DFT results

Co₂NiAl₃ (112̄0) (P3m1), 8.1 Å thick by r²SCAN (remark: doubtful) -> electron work function 4.27 eV
PtPdTe₄ (110) (C2/m), 11.9 Å thick by HISS -> electron work function 4.98 eV
TiCu₄ (100) (Pnma), 8.9 Å thick by r2SCAN+D3(BJ) -> electron work function 4.31 eV
Nb₃WSe₈, neutral W_Nb (site 3 of 3) in a sheet, supercell of 36 atoms by rev-vdW-DF2 -> electron work function 5.65 eV
MgIn2Ga2 (P4/mbm), (100) surface, 3.6 Å film by HSE (remark: doubtful) -> electron work function 3.67 eV
HfPtAl (101̄0) (P6̄2m), 18.4 Å thick by LDA -> electron work function 4.28 eV
LaSc₂Al₃ (110) (P4/mmm), 7.3 Å thick by GGA-PBEsol -> electron work function 3.62 eV
Ta₅W (110) (P4/mmm), 4.6 Å thick by r2SCAN+SOC -> electron work function 4.68 eV